DFT results

| formula | system | method | remark | Gibbs free energy rise ΔG (25 °C, between the two barrier-defining points of ωB97M-V) [kJ/mol] |
|---|---|---|---|---|
| the aqueous cleavage of the Si-O bond of Si(OPO(OH)2)(OSiH3)2-OSiH3 (a cluster model of SiO2) by water | 3 further explicit waters, in pure water, associative path | B3LYP-D4/C-PCM | this method missed its lab check | 67.9 |
| cleavage of the Si–Ge bond by aqueous F⁻ in the Si(OH)3-GeH3 cluster model of SiGe | 3 further explicit waters, etchant at 1 mol/L, associative path | B3LYP-D4/C-PCM | this method missed its lab check; ωB97M-V's barriers for Ge and SiGe are far above those from measured etch rates | 49.3 |
| Al-O bond breaking by HF(aq) in Al2O3 modeled as an Al(OH)F(H2O)-OAl(OH)2(H2O) cluster | 3 further explicit waters, etchant at 1 mol/L, a path on which the metal first binds the new group | B3LYP-D4/C-PCM | this method missed its lab check; the metal has fewer neighbors than in many solids, so may react far more easily than its film; the metal may hold too few waters; ωB97M-V's barriers on metals are below measured ones; forms with a further bridge, which can be much lower, were left out | 45.2 |
| Si–N bond cleavage in the silicon nitride cluster model Si(OH)3-NH2 by HF with HCl in aqueous solution | 3 further explicit waters, etchant at 1 mol/L, its parts already together, associative path | B3LYP-D4/C-PCM | this method missed its lab check; ωB97M-V's Si-N barriers are far below those from measured etch rates | 12.7 |
| the aqueous cleavage of the Si-O bond of Si(CH3)(OH)2-OH (a cluster model of a low-k organosilicate) by HF with H3O⁺ | 3 further explicit waters, etchant at 1 mol/L, its parts already together, associative path | B3LYP-D4/C-PCM | this method missed its lab check | 67.6 |
| Si-O bond-breaking step in wet etching of borosilicate glass (cluster model SiF3-OB(OH)3⁻) by aqueous OH⁻ | 3 further explicit waters, etchant at 1 mol/L, associative path | B3LYP-D4/C-PCM | this method missed its lab check; continuum solvation is poor at so high a charge | 65.5 |
| the aqueous cleavage of the Si-H bond of SiH(SiH3)2-H (a cluster model of silicon) by water (helped by H3PO4) | 3 further explicit waters, etchant at 1 mol/L, direct path with no adduct | B3LYP-D4/C-PCM | this method missed its lab check | 134.6 |
| the aqueous cleavage of the Si-O bond of Si(OH)2F-OSiH3 (a cluster model of SiO2) by acid hydrolysis with H3O⁺ | 1 further explicit water, etchant at 1 mol/L, associative path | B3LYP-D4/C-PCM | this method missed its lab check; a structure keeps a stray imaginary mode; with so few waters the separated reactants lie too high, so the etchant seems too reactive | 93.5 |
| aqueous-phase hydrolysis of the Si-O linkage by water in the Si(OH)2F-OSi(OH)3 cluster representing SiO2 | 3 further explicit waters, in pure water, associative path | B3LYP-D4/C-PCM | this method missed its lab check | 39.9 |
| Ge-Si bond oxidation by H2O2 + F⁻ (aqueous, SiGe cluster model Ge(SiH3)(OH)2-SiH3) | 3 further explicit waters, etchant at 1 mol/L, its parts already together, multistep oxidation | B3LYP-D4/C-PCM | this method missed its lab check; ωB97M-V's barriers for Ge and SiGe are far above those from measured etch rates | 45.5 |
| HF2⁻-induced splitting of GaF2(H2O)-OGa(OH)2(H2O) (Ga2O3 model cluster) at its Ga–O bond under aqueous conditions | 3 further explicit waters, etchant at 1 mol/L, a path on which the metal first binds the new group | B3LYP-D4/C-PCM | this method missed its lab check; the metal has fewer neighbors than in many solids, so may react far more easily than its film; the metal may hold too few waters; ωB97M-V's barriers on metals are below measured ones; forms with a further bridge, which can be much lower, were left out | 24.3 |
| cleavage of the Si–Ge bond by aqueous F⁻ in the Si(SiH3)2(OH)-GeH3 cluster model of SiGe | 3 further explicit waters, etchant at 1 mol/L, associative path | B3LYP-D4/C-PCM | this method missed its lab check; rough, as its top isn't a saddle; a lower path may exist; ωB97M-V's barriers for Ge and SiGe are far above those from measured etch rates | 79.6 |
| peracetic acid oxidation of the Si-H bond of SiHF2-H in water | 3 further explicit waters, etchant at 1 mol/L, multistep oxidation | B3LYP-D4/C-PCM | this method missed its lab check | 55.5 |
| cleavage of the Ge–H bond in the germanium cluster model Ge(GeH3)2(OH)–H by HF in aqueous solution | 3 further explicit waters, etchant at 1 mol/L, direct path with no adduct | B3LYP-D4/C-PCM | this method missed its lab check; ωB97M-V's barriers for Ge and SiGe are far above those from measured etch rates | 122.8 |
| Si nitride Si-N bond cleavage by HF2⁻ (Si(OH)3-NHSiF3 cluster, aqueous phase) | 3 further explicit waters, etchant at 1 mol/L, associative path | B3LYP-D4/C-PCM | this method missed its lab check; a lower path may exist; ωB97M-V's Si-N barriers are far below those from measured etch rates | 69.3 |
| aqueous cleavage of the Si-N bond of Si(SiH3)2(NH2)-NHSiH3 (a cluster model of silicon-rich nitride) by acid hydrolysis with H3O⁺ | 3 further explicit waters, etchant at 1 mol/L, associative path | B3LYP-D4/C-PCM | this method missed its lab check; ωB97M-V's Si-N barriers are far below those from measured etch rates | 43.6 |
| Si-N bond breaking by HF(aq) in SiCN modeled as a Si(CH3)2(NH2)-NHSiH3 cluster | 3 further explicit waters, etchant at 1 mol/L, associative path | B3LYP-D4/C-PCM | this method missed its lab check; probably overstates the barrier, as another protonated group would leave first; ωB97M-V's Si-N barriers are far below those from measured etch rates | 52.5 |
| cleavage of the Si–Ge bond by aqueous F⁻ in the SiH(OH)2-GeH3 cluster model of SiGe | 3 further explicit waters, etchant at 1 mol/L, associative path | B3LYP-D4/C-PCM | this method missed its lab check; ωB97M-V's barriers for Ge and SiGe are far above those from measured etch rates | 50.3 |
| OH⁻-induced splitting of GeCl2(OH)-OGeH3 (GeO2 model cluster) at its Ge–O bond under aqueous conditions | 3 further explicit waters, etchant at 1 mol/L, associative path | B3LYP-D4/C-PCM | this method missed its lab check | 53.9 |
| wet-etch step in which aqueous HF2⁻ and NH4⁺ together break the Si-Ge bond of the SiGe model Si(GeH3)(OH)2-GeH3 | 3 further explicit waters, etchant at 1 mol/L, its parts already together, associative path | B3LYP-D4/C-PCM | this method missed its lab check; ωB97M-V's barriers for Ge and SiGe are far above those from measured etch rates | 49.2 |
| the aqueous cleavage of the Si-O bond of Si(OH)-O at a corner of the cage Si4O6, whose other corners bear H (a cluster model of SiO2) by HF2⁻ | 3 further explicit waters, etchant at 1 mol/L, associative path | B3LYP-D4/C-PCM | this method missed its lab check | 31.8 |
| the aqueous cleavage of the Si-O bond of SiH2(OH)-OSiH3 (a cluster model of hydrogen silsesquioxane) by HF2⁻ | 3 further explicit waters, etchant at 1 mol/L, associative path | B3LYP-D4/C-PCM | this method missed its lab check | 45.9 |
| aqueous-phase hydrolysis of the Ge-Si linkage by water in the Ge(OH)2F-SiH3 cluster representing SiGe | 3 further explicit waters, in pure water, associative path | B3LYP-D4/C-PCM | this method missed its lab check; ωB97M-V's barriers for Ge and SiGe are far above those from measured etch rates | 200.6 |
| oxidation of the Si–H bond in SiH3-H by H2O2 in aqueous solution | 3 further explicit waters, etchant at 1 mol/L, one-step oxidation | B3LYP-D4/C-PCM | this method missed its lab check | 135.8 |